gaseous InMe(NHtBu), name: (tert-butylamido)(methyl)indium; binary-encounter-Bethe (BEB) theory on Hartree-Fock orbitals with an ωB97M-V threshold (remark: this method missed its lab check); maximum total EI cross section: 20.2 Å²
sublimation 1/4 Zn4(C5H9O2)4(Et)4(s) → ZnC7H14O2(g) (C5H9O2 has SMILES [O-]CC1CCCO1), crystal of discrete molecules packed in I41/a, 2 f.u. in the primitive cell; rev-vdW-DF2 (remark: this method missed its lab check on differences between like compounds; probably too high, as the crystal has no thermal expansion or disorder); sublimation entropy ΔS$_{sub}$ at 298 K and 1 bar: 212 J/(mol K)
wurtzite GaN (P63mc), Mn on Ga's site next to interstitial H, charge 0, spin 5/2, about C3v symmetry, nucleus: Mn with 1 H at 1.90 Å and 4 N at 2.00 to 2.46 Å, part of the defect and with the most spin; r²SCAN on HSE06 geometries (remark: transition-metal guests' couplings missed their lab check; the orbital term is left out, and may be large); isotropic part of the manganese-55 hyperfine interaction: 21.0 MHz; ⁵⁵Mn dipolar HFC constant (A∥ − A$_{iso}$)/2: -5.16 MHz
reaction cyclo[C(CH3)(Si)CHCHCHCH]* → (MeCp)* + Si* on Si-terminated HfSi(210) (axes b < c < a); harmonic transition-state theory on RPBE//rev-vdW-DF2 (remark: the barrier may be too low, as DFT didn't follow the whole path); base-10 logarithm of the forward reaction rate constant in s⁻¹ at 200 °C: 11.5; base-10 logarithm of the forward reaction rate constant in s⁻¹ at 300 °C: 11.8; base-10 logarithm of the forward reaction rate constant in s⁻¹ at 400 °C: 12.0; log10 of the reverse rate constant in s⁻¹ at 300 °C, per site at unit coverages: 4.5
Ga-Zn-O in the amorphous phase (Ga:Zn at. ratio 1:2), O atom (bonded to 1 Ga and 3 Zn; 3.94 Å from the defect) at interstitial H (charge +1; as a hydroxyl; nearest metals Zn at 2.5 Å, Ga at 2.5 Å, Zn at 2.6 Å, Zn at 2.9 Å and Zn at 3.1 Å); LAK on r²SCAN geometries (remark: such values missed their lab check; a learned potential made the glass); ¹⁷O quadrupole coupling constant (C_Q): 2.33 MHz
YAl3N4 (Cm), Ag on Y's site, an ordered alloy; HSE06; PL FWHM (300 K, hole capture, initial charge -2): 0.51 eV
bare, unpassivated (0001) surface of the α polymorph of Al$_2$O$_3$, surface Al atom (bonded to 5 O; 1.6 Å below the adsorbate-free surface's top heavy atom; one of 2 alike) beside intact adsorbed WOCl4, 0.73 nm⁻² coverage; PBEsol ΔSCF on r²SCAN+rVV10 geometries (remark: its lab check passed, but had no case like this; partly dissociated, with a bond stretched by over 18%; at best metastable, as a reacted form is lower; a bond of the surface opens); Al 2p3/2 binding energy shift relative to the substrate peak: 0.04 eV
In-Ga-Zn oxide (amorphous, 2:3:1 metal atomic ratio), In atom (neighbours O at 2.09, 2.16 and 2.17 Å; nearest metal Zn at 3.15 Å; 2.15 Å from the defect) with the most spin in its sphere at an O vacancy with one H 3.0 Å away (charge 0; as H on metal; the missing O was bonded to 2 Ga and 1 Zn; the metals nearest to the vacant site are Zn at 2.1 Å, In at 2.1 Å, In at 2.5 Å, Ga at 3.2 Å and Ga at 3.6 Å); HSE06 on r²SCAN geometries (remark: not checked against measurements; a learned potential made the glass; this method's Ga and In couplings were 30 to 70% too small in two measured radicals; the isotropic part lacks core polarization; this form is never the stable one in HSE06); isotropic hyperfine parameter a for In-115: 6098 MHz; ¹¹⁵In A-tensor principal value (smallest by absolute value): 6008 MHz; principal ¹¹⁵In hyperfine coupling constant of intermediate magnitude: 6018 MHz; principal ¹¹⁵In hyperfine coupling constant of greatest magnitude: 6268 MHz